## Si(100)-(2×1):Cl with one Cl per dimer atom versus amorphous SiO<sub>2</sub> with 4.1 OH nm⁻², initial uptake of PH3 with no inhibitor, precursor supplied at 10 Pa
transition-state theory on HSE06-D3(BJ)//r2SCAN+rVV10 (no better than guessing on published processes) results
remark: r2SCAN+rVV10 missed its lab check on sticking probabilities; first steps on ideal surfaces, not a film's selectivity; one patch of a glass that a learned potential made; the limits are for a further step that takes 1 s or no time; the slab has a lower form; this approach missed its lab check on selectivity
lower limit of the log10 uptake rate ratio (Cl-terminated Si/SiO<sub>2</sub>) at 400 °C: 8.3
lower limit of the log10 uptake rate ratio (Cl-terminated Si/SiO<sub>2</sub>) at 500 °C: 7.2
lower limit of the log10 uptake rate ratio (Cl-terminated Si/SiO<sub>2</sub>) at 600 °C: 6.3
upper limit of the log10 uptake rate ratio, Cl-terminated Si vs. SiO<sub>2</sub>, at 400 °C: 12.4
upper limit of the log10 uptake rate ratio, Cl-terminated Si vs. SiO<sub>2</sub>, at 500 °C: 11.9
upper limit of the log10 uptake rate ratio, Cl-terminated Si vs. SiO<sub>2</sub>, at 600 °C: 10.6